{"formula": "Y6In2CO", "sg": "Fm-3m", "xc": "r²SCAN+D3(BJ)-ATM", "D(E) averaged from about 0.4 eV below to about 0.4 eV above EF [states/eV per atom]": 0.399}
{"formula": "tetragonal GaZr4Sb", "sg": "P4/mcc", "xc": "hybrid DFT (HSE06)", "D(E) averaged from about 0.4 eV below to about 0.4 eV above EF [states/eV per atom]": 0.498}
{"formula": "tetragonal SnNi6Hf", "sg": "P4/mmm", "xc": "DFT (r2SCAN)", "remark": "doubtful: the average over energy may be far from the value at the Fermi level itself, and can even change the other way", "D(E) averaged from about 0.4 eV below to about 0.4 eV above EF [states/eV per atom]": 0.563}
{"formula": "hexagonal VWTa2S8", "sg": "P-6m2", "case": "P_S (site 4 of 4), substitution level 1/24", "xc": "HSE06+D3(BJ)", "D(E) averaged from about 0.4 eV below to about 0.4 eV above EF [states/eV per atom]": 0.203, "max. atomic spin moment ms [μ_B]": 1.085}
{"formula": "orthorhombic AuRu2Y5", "sg": "Fmmm", "case": "Pd_Au, substitution level 1/4", "xc": "optB86b-vdW", "D(E) averaged from about 0.4 eV below to about 0.4 eV above EF [states/eV per atom]": 0.811}
{"formula": "B2 IrAl", "sg": "Pm-3m", "case": "Ti substituting for Al, 1 in 16", "xc": "DFT (PBEsol)", "remark": "doubtful: the average over energy may be far from the value at the Fermi level itself, and can even change the other way", "D(E) averaged from about 0.4 eV below to about 0.4 eV above EF [states/eV per atom]": 0.465}
{"formula": "tetragonal NbTi2ZrN4", "sg": "P4mm", "xc": "hybrid DFT (HSE06)", "D(E) averaged from about 0.4 eV below to about 0.4 eV above EF [states/eV per atom]": 0.334}
{"formula": "tetragonal NbZr3HfN5", "sg": "I4mm", "xc": "HISS", "remark": "doubtful", "D(E) averaged from about 0.4 eV below to about 0.4 eV above EF [states/eV per atom]": 0.282}
{"formula": "trigonal AuV8Ta3", "sg": "P3m1", "case": "Vac_Ta⁰ (next to 4 Ta and 12 V), 36-atom host supercell", "xc": "HSE12s", "D(E) averaged from about 0.4 eV below to about 0.4 eV above EF [states/eV per atom]": 0.778}
{"formula": "Pd4Cu3Sn2", "sg": "C2/m", "xc": "BEEF-vdW", "D(E) averaged from about 0.4 eV below to about 0.4 eV above EF [states/eV per atom]": 0.334}
{"formula": "tetragonal MoSc2Si2", "sg": "P4/mbm", "case": "Nb_Sc, substitution level 1/12", "xc": "DFT (PBEsol)", "D(E) averaged from about 0.4 eV below to about 0.4 eV above EF [states/eV per atom]": 0.590}
{"formula": "Sr3Ga2As4", "sg": "C2/m", "case": "Cd substituting for Ga, 1 in 6", "xc": "DFT (PBEsol)", "D(E) averaged from about 0.4 eV below to about 0.4 eV above EF [states/eV per atom]": 0.212}
{"formula": "monoclinic zirconium disilicide", "sg": "C2/c", "case": "zirconium-site vanadium, substitution level 1/10", "xc": "hybrid DFT (HSE06)", "D(E) averaged from about 0.4 eV below to about 0.4 eV above EF [states/eV per atom]": 0.257}
{"formula": "B2 AlPd", "xc": "DFT (r2SCAN)", "D(E) averaged from about 0.4 eV below to about 0.4 eV above EF [states/eV per atom]": 0.305}
{"formula": "orthorhombic Ga5CoIr6", "sg": "Immm", "xc": "hybrid DFT (HSE06)", "D(E) averaged from about 0.4 eV below to about 0.4 eV above EF [states/eV per atom]": 0.112, "electron spin polarization in an energy window around EF [%]": 10.52, "max. atomic spin moment ms [μ_B]": 2.339}
{"formula": "orthorhombic NiPdPtFe5", "sg": "Pmm2", "xc": "DFT (PBEsol)", "D(E) averaged from about 0.4 eV below to about 0.4 eV above EF [states/eV per atom]": 0.961, "electron spin polarization in an energy window around EF [%]": -39.62, "max. atomic spin moment ms [μ_B]": 2.804}